DFT results

Hf$_{11}$N$_{12}$(001) [P$\bar{1}$]
functional: r²SCAN
remark: on (001), with the saddle 0.60 eV below the gas
DFT-r2SCAN reaction barrier for H$_2$O dissociation starting from the free molecule and clean surface: 0.00 eV